{"compound": "amorphous oxide with a metal composition of In:Ga:Zn = 4:2:3", "system": "O atom (bonded to 1 In, 1 Ga and 2 Zn; 3.68 Å from the defect) at an O vacancy holding one H (charge +1; as H on metal; the missing O was bonded to 3 In and 1 Zn; nearest metals In at 2.1 Å, In at 2.3 Å, Zn at 2.3 Å, In at 2.4 Å and Zn at 3.2 Å)", "method": "LAK on r2SCAN geometries", "remark": "such values missed their lab check; a learned potential made the glass", "C_Q (e²qQ/h) of ¹⁷O [MHz]": -2.12}
{"compound": "interstitial H in amorphous Ga2O3", "system": "180-atom sample no. 5", "method": "DD-PBE0 + transition-state theory with r2SCAN prefactors", "remark": "a learned potential made the glass; the activation energy is too high, to judge by measurements; the highest saddle's energy is only estimated", "log D (base 10, D in cm²/s) for the +1 charge state at 100 °C": -20.2, "log D (base 10, D in cm²/s) for the +1 charge state at 200 °C": -16.2, "log D (base 10, D in cm²/s) for the +1 charge state at 300 °C": -13.6, "log D (base 10, D in cm²/s) for the +1 charge state at 400 °C": -11.8}
{"compound": "reaction Nb(CH3NCH2)(N(CH3)2)* → Nb(N(CH3)2)* + CH3NCH2* on Si-terminated NbSi2(10-12)", "method": "rev-vdW-DF2", "remark": "this method puts whole depositions too far uphill", "surface reaction energy ΔE, each adsorbate in its own cell [eV]": 0.15}
{"compound": "process ClO3(g) + e⁻ → ClO2(g) + O⁺(g) + 2e⁻", "method": "B2GP-PLYP-D3(BJ)//ωB97X-D3(BJ)", "remark": "not checked against measurements", "thermochemical onset at 0 K [eV]": 15.05}
{"compound": "N on Se's site beside a vacancy of Se across the layer in free-standing monolayer 2H-WSe2", "method": "hybrid DFT (HSE06)", "remark": "a lower bound, as the guest's own compounds aren't counted; not checked against measurements", "neutral-state formation energy, W-rich, relative to N2 gas for N [eV]": 1.82, "neutral-state formation energy, Se-rich, relative to N2 gas for N [eV]": 3.76}
{"compound": "amorphous oxide with a metal composition of In:Ga:Zn = 1:1:4", "system": "O atom (neighbours Zn at 1.89 Å (which has 3 O), Zn at 1.99 Å (4 O), In at 2.22 Å (4 O), In at 2.35 Å (6 O); 2.11 Å from the defect) at an O vacancy holding one H (charge 0; as H on metal; the missing O was bonded to 2 In and 2 Zn; nearest metals In at 1.9 Å, In at 2.2 Å, Zn at 2.3 Å, Zn at 2.5 Å and In at 3.5 Å)", "method": "HSE06 on r2SCAN geometries", "remark": "not checked against measurements; a learned potential made the glass; it may ionize in a larger cell; this form is never the stable one in HSE06", "A_iso(¹⁷O) [MHz]": -42.5, "¹⁷O hyperfine coupling A_xx (smallest-magnitude principal value) [MHz]": -30.3, "intermediate-magnitude principal component of the oxygen-17 hyperfine interaction [MHz]": -30.6, "largest-magnitude principal component of the oxygen-17 hyperfine interaction [MHz]": -66.6}
{"compound": "gaseous Sn(SiCl3)Cl3", "system": "name: trichloro(trichlorosilyl)tin", "method": "binary-encounter-Bethe (BEB) theory on Hartree-Fock orbitals with an ωB97M-V threshold", "remark": "not checked against measurements", "Maxwellian electron-impact ionization rate coefficient at T_e = 2 eV [m³/s]": 2.8e-16, "Maxwellian electron-impact ionization rate coefficient at T_e = 3 eV [m³/s]": 3.1e-15, "Maxwellian electron-impact ionization rate coefficient at T_e = 5 eV [m³/s]": 2.5e-14, "Maxwellian electron-impact ionization rate coefficient at T_e = 10 eV [m³/s]": 1.5e-13}
{"compound": "the intermediate in the aqueous cleavage of the Si-N bond of Si(OH)2-NH in the ring Si(OH)2NH(SiH2NH) (a cluster model of silicon nitride) by H3PO4", "system": "3 further explicit waters, etchant at 1 mol/L, associative path; at this point: adduct", "method": "ωB97M-V/SMD//B3LYP-D4", "Wiberg bond order between the central Si and the leaving N": 0.36, "net atomic charge of the silicon centre from intrinsic atomic orbitals [e]": 1.81, "IAO charge q(N) of the leaving atom [e]": -0.96}
{"compound": "a-In-Ga-Zn-O (In:Ga:Zn = 4:1:1) containing an H_i defect", "system": "mean over samples", "method": "HSE06 (relaxed in HSE06) + transition-state theory with r2SCAN prefactors", "remark": "a learned potential made the glass; the activation energy is too high, to judge by measurements", "log D (base 10, D in cm²/s) for the +1 charge state at 100 °C": -19.4, "log D (base 10, D in cm²/s) for the +1 charge state at 200 °C": -15.5, "log D (base 10, D in cm²/s) for the +1 charge state at 300 °C": -13.0, "log D (base 10, D in cm²/s) for the +1 charge state at 400 °C": -11.3}
{"compound": "gas-phase dissociative electron attachment e⁻ + InEtCl2 → InEtCl⁻ + Cl", "method": "CCSD(T)//ωB97X-D3(BJ)", "remark": "not checked against measurements", "thermochemical onset at 0 K [eV]": 1.80}
{"compound": "single Ru adatom on the Cu(100) surface alloy with 25 at.% Ti in the outermost layer", "method": "DFT (PBEsol)", "remark": "the adatom is metastable, as it's lower once it enters or rearranges the surface; the added element's arrangement is assumed", "nearest Ti neighbor distance at the minimum-energy binding site [Å]": 1.99, "vertical distance above the outermost atom of the clean surface, at the minimum-energy site [Å]": 1.33, "Bader charge in the most favourable adsorption site [e]": -0.40, "abs(m_s) of the adatom from Hirshfeld partitioning, lowest-energy adsorption site [μ_B]": 0.02}
{"compound": "C6H6 adlayer on the Si-terminated C54 TiSi2(111) surface", "system": "A = 1.82 nm²", "method": "r2SCAN+rVV10//rev-vdW-DF2", "remark": "not checked against measurements; at best metastable in rev-vdW-DF2; lies above a mixture of thinner and denser layers in rev-vdW-DF2", "ΔE_ads per adsorbate (mean, 2.8 nm^-2, negative = exothermic) [eV]": -0.24}
{"compound": "absorbed moisture (a single H2O, molecular or as two -OH groups) in InGaZnO4 quenched to the amorphous state at 270 K/ps", "system": "at a site beside a void where it rests at charge 0 as two hydroxyls, with O bonded to Ga at 1.97 Å, In at 2.31 Å, In at 2.33 Å, and O bonded to Ga at 1.94 Å, In at 2.22 Å", "method": "DFT (r2SCAN)", "remark": "a learned potential made the glass; not checked against measurements, and a related check on crystals missed; one site in one model", "energy difference ΔE (two hydroxyls minus intact molecule) [eV]": -0.48}
{"compound": "gas-phase reaction InH2F → InH2 + F", "method": "ωB97M(2)//PBE0-D3(BJ)", "remark": "not checked against measurements", "BDE_298 [kJ/mol]": 497.6}
{"compound": "isolated slab with 6 metal-atom layers built from bulk P42/nmc HfO2 in the (110) orientation", "system": "3.6 × 3.6 × 5.2 Å cell setting, 2×1 lateral supercell, adsorbate-free, no symmetry breaking allowed", "method": "r2SCAN+rVV10", "remark": "not checked against measurements; keeps its phase only while its symmetry is held; the k-mesh can miss a band edge", "energy from the valence band maximum to the vacuum level (average of both surfaces) [eV]": 7.50, "E_vac − E_CBM averaged over both faces [eV]": 3.59, "calculated band-gap energy (counting any surface states) [eV]": 3.91}
{"compound": "CH3C(O)CHC(CH2)O adsorbate on Si-terminated RhSi(011) with the MnP structure (lattice axes b < a < c)", "method": "optB88-vdW//rev-vdW-DF2", "remark": "the same calculation in rev-vdW-DF2 missed its lab check", "reaction energy to form it from the gases CH4, H2O and H2 [eV]": 3.48}
{"compound": "gas-phase reaction Ti(SiH3)Cl3 → Ti(SiH3)Cl2 + Cl", "method": "r2SCAN-D4//PBE0-D3(BJ)", "BDE_298 [kJ/mol]": 443.3}
{"compound": "one Sn adatom on pristine θ-TaN(0001) with Ta termination", "system": "non-reacted adsorption configuration", "method": "RPBE", "remark": "the same calculation in r2SCAN+rVV10 missed its lab check", "adatom binding energy E_b, free-atom reference (positive = bound) [eV]": 3.97}
{"compound": "interstitial F in a stack of monoclinic HfO2(010) between TiN(001) electrodes with 7.5 more O per nm²", "system": "0.6 Å from the electrode's outer plane at interface 1, 9.4×10¹³ per cm²", "method": "hybrid DFT (HSE06)", "remark": "one site in one model", "Bader electrons gained by the electrode from the defect": -0.91, "fluorine Bader charge [e]": -0.81}
{"compound": "surface reaction AlH(CH3)2Br* + TiBr3* → Al(CH3)2Br* + TiHBr3* on the Al-terminated γ-TiAl(110) surface", "method": "optB88-vdW//rev-vdW-DF2", "remark": "this method puts whole depositions too far uphill; a bond is so stretched that an adsorbate may be little more than its pieces", "surface reaction energy ΔE, each adsorbate in its own cell [eV]": -0.48}
{"compound": "H-covered Si0.5Ge0.5(100) surface (2×1, 1 H on each dimer atom)", "system": "etch step (*Ge)2(*SiH)GeH + Br(g) → (*Ge)2(*SiH)Ge• + HBr(g) (Br• taking H), in-plane cell area of 1.22 nm²", "method": "HSE06-D3(BJ)//r2SCAN+rVV10", "remark": "this method missed its lab check on barriers; no saddle was found; one random arrangement of the alloy; semilocal DFT tends to lower or remove radicals' barriers", "effective barrier (largest energy rise from an earlier to a later state along the pathway, including desorption) [eV]": 0.33}
{"compound": "RhCl2 adsorbed on the Rh (111) facet", "method": "r2SCAN+rVV10//rev-vdW-DF2", "remark": "the same calculation in rev-vdW-DF2 missed its lab check; the slab's lower magnetic state isn't used", "formation energy, ΔE_form, using solid Rh, HCl gas and H2 gas as references [eV]": -1.59}
{"compound": "β-Si3N4", "space_group": "P63/m", "system": "interstitial Au, in its lowest form at each charge", "method": "DD-r2SCAN", "remark": "the supercell may bias an open shell's anisotropy; not checked against measurements", "formation energy sensitivity to equibiaxial tensile strain in the (001) plane for the defect with charge 0, ∂E_form/∂ε [meV/%]": -201, "dE_f/dε (uniaxial stress ∥ [100], tensile ε > 0, q = 0) [meV/%]": -58}
{"compound": "tetragonal TiBaO3", "system": "tungsten interstitial defect (W_i)", "method": "hybrid DFT (HSE06)", "remark": "the perfect host is probably unstable at 0 K; a lower state may be missing; spin-orbit coupling matters here, and is left out; less sure for a partly filled d or f shell; the host's gap is unsure; the guest may have taken a host atom's site; this method missed its lab check", "trap level E_t − E_v (4+/3+) [eV]": 2.79, "trap depth E_c − E_t (4+/3+) [eV]": 0.58}